First-principles data

We ran HSE06 on Na on Al's site in AlSb in F-43m (remark: this charge state isn't settled) and found that its distance from the Na atom to its nearest neighbour, Sb (charge +1) is 2.99 Å and its displacement of the Na atom from the lattice site (charge +1) is 1.04 Å.